Simulation summary

With DFT (PBEsol), we obtain for GeSi₂O₆ (C222, #21) an E_f of -2.4 eV/atom.
Calculations on BaHfAu₄Al₄ (P4mm, #99) with DFT (PBE) yield an E_f of -0.5 eV/atom.
With DFT (r2SCAN), we obtain for AuIn4 (Ccce) an E_f of -0.2 eV/atom.
Calculations on TaNb2N3 (P-6m2) with DFT (PBEsol) yield an E_f of -1.4 eV/atom.
With rVV10, we obtain for ReSSe (P6̄m2, #187) (remark: doubtful: it includes the strain energy of another functional's geometry) an E_f of -0.1 eV/atom.
With SevenNet-0 (machine-learned potential), we obtain for ScAlO3 (R-3) (R3 order with 36% unlike pairs) an E_f of -3.2 eV/atom.
With MACE-MPA-0 (machine-learned potential), we obtain for Ag₃Cu₂PdSn₂ (R3m, #160) an E_f of 0.0 eV/atom.
Calculations on MnRhAs (P6̄2m, #189) with WC (remark: doubtful: it includes the strain energy of another functional's geometry) yield an E_f of -0.3 eV/atom.
Calculations on Na₂KSe₃ (Amm2, #38) with DFT (PBE) yield an E_f of -0.8 eV/atom.
With TPSS, we obtain for PbCdSe₂ (R3̄m, #166) an E_f of -0.6 eV/atom.
Calculations on PbSi₅Ge₅C (Cm, #8) with PET-OMAD-S (machine-learned potential) yield an E_f of 0.2 eV/atom.
Calculations on Zr₂WMoN₄ (Cm, #8) with DFT (PBEsol) yield an E_f of -1.1 eV/atom.
Calculations on Mg2Hg2TeSe3 (R3m) with DFT (PBE) yield an E_f of -0.7 eV/atom.
With PBE+D3(BJ), we obtain for MoReTe₄ (P3̄m1, #164) an E_f of 0.0 eV/atom.
Calculations on TiGeSi (F222, #22) with MS2 (remark: doubtful: it includes the strain energy of another functional's geometry) yield an E_f of -0.5 eV/atom.
Calculations on CsInO₂ (P6₃/mmc, #194) with DFT (PBE) (remark: doubtful: it includes the strain energy of another functional's geometry) yield an E_f of -1.6 eV/atom.
With MS2, we obtain for HfZrN₂ (P4/mmm, #123) an E_f of -1.9 eV/atom.
With LAK, we obtain for La₃FeAl₂O₉ (P4/mmm, #123) (remark: doubtful: it includes the strain energy of another functional's geometry) an E_f of -3.3 eV/atom.
Calculations on H₂PbRu₂As₂O₁₀ (C2/m, #12) with DFT-LDA (remark: not the ground state; doubtful: it includes the strain energy of another functional's geometry) yield an E_f of -1.3 eV/atom.
Calculations on Cd₂Mg₂S₃Se (Pmm2, #25) with MS2 (remark: doubtful: it includes the strain energy of another functional's geometry) yield an E_f of -1.0 eV/atom.
Calculations on GdGaSb2 (P6/mmm) with PBE+U yield an E_f of -0.6 eV/atom.
Calculations on K₂PdAgF₆ (Fm3̄m, #225) with r2SCAN+SOC (remark: doubtful: it includes the strain energy of another functional's geometry) yield an E_f of -2.1 eV/atom.
With PET-MAD-S 1.6 (machine-learned potential), we obtain for Ti₃AlGe₂ (P6₃/mmc, #194) an E_f of -0.3 eV/atom.
Calculations on Ti6Fe16Ir7 (Fm-3m) with DFT (PBE) yield an E_f of -0.1 eV/atom.